DFT results

| Crystal | Symmetry | System | Theory | Remark | Result | experimental value |
|---|---|---|---|---|---|---|
| ScNiO3 | Pnma | - | PBE+U | - | magnetic moment 0.6 Bohr magnetons per atom | - |
| Nb2CO | P-6m2 | - | PBE | - | lattice constant a 2.987 Å; unit-cell parameter c 5.886 Å; D_calc 7.807 g/cc; mean nearest-neighbour distance 2.251 Å | - |
| indium scandium zinc oxide (InScZnO4) | No. 160 | - | SevenNet-l3i5 (machine-learned potential) | - | single-crystal elastic constant C44 49.45 GPa; ν (Hill average) 0.339; polycrystalline longitudinal sound velocity 6.281 km/s; polycrystalline transverse sound velocity 3.101 km/s; Θ_D (elastic) 439.7 K | - |
| B6N5As | No. 8 | - | PBE+D3(BJ) | - | volume per atom 12 Å^3/atom | - |
| hexagonal TiB2 | - | - | PBEsol | - | minimum optical phonon frequency ω_min at the Γ point (imaginary modes negative) 525.8 cm-1 | - |
| InB3Al2N6 | No. 156 | - | PET-OMAD-S (machine-learned potential) | without LO-TO splitting | highest Γ-point phonon frequency 1216 cm-1 | - |
| Ca5Ge3H | No. 140 | - | revPBE | doubtful | DOS near E_F (about ±0.4 eV) 0.427 states/eV per atom | - |
| WAu intermetallic | No. 221 | - | MACE-MPA-0 (machine-learned potential) | without LO-TO splitting | highest Γ-point phonon frequency 95 cm-1 | - |
| WReS2Te2 | - | sheet | PBE | - | DOS near E_F (about ±0.2 eV) 0.490 states/eV per atom | - |
| VW intermetallic | No. 65 | - | PBEsol | - | minimum optical phonon frequency ω_min at the Γ point (imaginary modes negative) 217.5 cm-1 | - |
| lithium scandium oxide (LiScO2) | No. 166 | - | PBEsol | - | D_calc 3.473 g/cc; mean nearest-neighbour distance 2.132 Å; lattice constant a 3.087 Å; unit-cell parameter c 14.59 Å; ⟨d⟩ from the Sc site to its 4 NNs 2.106 Å | - |
| wurtzite BeTe | - | -0.75% biaxial strain parallel to (0001) | PBE | - | lattice constant a 3.961 Å; unit-cell parameter c 6.602 Å; D_calc 5.058 g/cc; mean nearest-neighbour distance 2.437 Å; shortest bond length from Te to its first coordination sphere 2.437 Å; longest Te–X distance (X = first-shell neighbor) 2.459 Å | unstrained BeTe (zincblende, F-43m): density 5.09 g/cm³ (calculated density) |
| lithium vanadium selenide (Li2VSe2) | No. 115 | antiferromagnetic order between adjacent (110) planes | LAK | doubtful: it includes the strain energy of another functional's geometry | ΔE with respect to the FM-initialized state 278.8 meV per V atom | - |
| ordered GaSe0.5S0.5 | No. 186 | - | HSE06@PBE | - | calculated E_g 1.9 eV | - |
| ordered Zr0.75Ti0.25N | No. 221 | - | PBEsol | - | D_calc 6.941 g/cc; mean nearest-neighbour distance 2.243 Å; lattice constant a 4.487 Å; ⟨d⟩ from the Ti site to its 6 NNs 2.243 Å | - |
| ordered CuIn0.5Al0.5O2 | No. 164 | lattice parameters set to Cu2GaAlO4 values | HSE06 | - | calculated E_g 2.2 eV | - |
| ordered NaTa0.5Nb0.5O3 | No. 146 | - | SevenNet-l3i5 (machine-learned potential) | - | Voigt–Reuss–Hill shear modulus 51.71 GPa; VRH Young's modulus 134.0 GPa; single-crystal elastic constant C11 198.2 GPa; single-crystal elastic constant C12 71.29 GPa; single-crystal elastic constant C13 66.17 GPa; single-crystal elastic constant C33 179.4 GPa | - |
| ordered Cd0.5Hg0.5Se0.5Te0.5 | No. 156 | under uniaxial strain of -0.5% in the [0001] direction | Stillinger-Weber (force field) | - | volume per atom 31 Å^3/atom | - |
| zirconium tin sulfide (ZrSn4S10) | No. 164 | -0.8% biaxial strain parallel to (0001) | PET-OMat-S+D3(BJ) (machine-learned potential) | - | strain-induced change in total energy 1.498 meV atom⁻¹; half-trace of the in-plane stress tensor (compression negative) -1.373 GPa | - |
| RbLaSi2O6 | No. 123 | - | PBEsol | - | volume per atom 10 Å^3/atom | - |
| CaFe2Ga6Al3 intermetallic | No. 191 | - | PBE | - | volume per atom 17 Å^3/atom | - |
| GaBS2 | P-6m2 | -1.2% biaxial strain in the (0001) plane | rev-vdW-DF2 | - | calculated E_g 1.3 eV | - |
| 4H-SiC | P63mc | -4.5% biaxial strain in the (0001) plane | GFN1-xTB (tight binding) | - | calculated E_g 2.1 eV | unstrained SiC (4H, P63mc): band gap 3.26 eV (300 K) |
| GeSb2S2Te2 | No. 160 | +2% biaxial strain parallel to (0001) | HSE06 | - | calculated E_g 0.8 eV | - |